Within r²SCAN, Er2AlSi2 [Immm, No. 71] is found to have a states at the Fermi level of 0.45 per eV per atom.
Within r²SCAN, MgZr2Rh5B2 [P4/mbm, No. 127] is found to have a states at the Fermi level of 0.31 per eV per atom.
ordered In0.5Al0.5 [P2_1/m, No. 11] was studied in r²SCAN, where its states at the Fermi level equals 0.40 per eV per atom.
NbNiPt2 [Pmmn, No. 59] was studied in r²SCAN, where its states at the Fermi level equals 0.48 per eV per atom.
Within r²SCAN, Sr2Ni5Si4 [C2/m] is found to have a states at the Fermi level of 0.48 per eV per atom.
Within r²SCAN, Fe6RhIr3 [P21/m] is found to have a states at the Fermi level of 0.44 per eV per atom.
Within r²SCAN, FeCu3Al4 [P4/mmm, No. 123] is found to have a states at the Fermi level of 0.20 per eV per atom.
Within r²SCAN, La3CS2 [Fddd, No. 70] is found to have a states at the Fermi level of 0.29 per eV per atom.
LaCu3Al2 [Cmmm, No. 65] was studied in r²SCAN, where its states at the Fermi level equals 0.42 per eV per atom.
Within r²SCAN, SrLaMg2Ru [P4/mmm, No. 123] is found to have a states at the Fermi level of 0.71 per eV per atom.
V6CoAu [Pm-3, No. 200] was studied in r²SCAN, where its states at the Fermi level equals 1.12 per eV per atom.
BaAu3Ga4 [P4/mmm] was studied in r²SCAN, where its states at the Fermi level equals 0.37 per eV per atom.
Within r²SCAN, HfNiZn2 [Cmcm] is found to have a states at the Fermi level of 0.52 per eV per atom.
CaRh2Zn2 [P4/mbm] was studied in r²SCAN, where its states at the Fermi level equals 0.34 per eV per atom.
Within r²SCAN, Y4Fe3IrSi4 [P-4m2] is found to have a states at the Fermi level of 0.57 per eV per atom.
Within r²SCAN, Cr2Pd9Pt [P4/mmm, No. 123] is found to have a states at the Fermi level of 1.43 per eV per atom.
Y6Ir2Sn [Immm] was studied in r²SCAN, where its states at the Fermi level equals 0.55 per eV per atom.
Within r²SCAN, YIr3B [Pm-3m, No. 221] is found to have a states at the Fermi level of 0.47 per eV per atom.
Within r²SCAN, Pd3PtSi4 [Pm, No. 6] is found to have a states at the Fermi level of 0.25 per eV per atom.
Within r²SCAN, Ba3Mg7Sn4 [C2/m, No. 12] is found to have a states at the Fermi level of 0.33 per eV per atom.
La2AgIn [P4/mmm] was studied in r²SCAN, where its states at the Fermi level equals 0.82 per eV per atom.
Ca2Pd2Cu [Immm, No. 71] was studied in r²SCAN, where its states at the Fermi level equals 0.31 per eV per atom.
Sr2InN [P2_1/m, No. 11] was studied in r2SCAN+rVV10, where its states at the Fermi level equals 0.26 per eV per atom.
Within r²SCAN, Nb4WMn5 [P4/mmm, No. 123] is found to have a states at the Fermi level of 0.37 per eV per atom.
Within r²SCAN, La2Pd5Ge2 [P4/mmm, No. 123] is found to have a states at the Fermi level of 0.46 per eV per atom.
SrCa4La [P4/mmm, No. 123] was studied in r²SCAN, where its states at the Fermi level equals 0.92 per eV per atom.
Mg3Ni2Pd [P4/mmm, No. 123] was studied in r²SCAN, where its states at the Fermi level equals 0.31 per eV per atom.
WRh3Ga2 [P4/mmm, No. 123] was studied in r²SCAN, where its states at the Fermi level equals 0.44 per eV per atom.
NiAuBi [F-43m, No. 216] was studied in r²SCAN, where its states at the Fermi level equals 0.43 per eV per atom.
Within r²SCAN, BaBe13 [Fm-3c, No. 226] is found to have a states at the Fermi level of 0.11 per eV per atom.
Sc6Rh2Zn [Immm] was studied in r²SCAN, where its states at the Fermi level equals 0.97 per eV per atom.
Within r²SCAN, Zr4FeZn [P4/mcc, No. 124] is found to have a states at the Fermi level of 1.04 per eV per atom.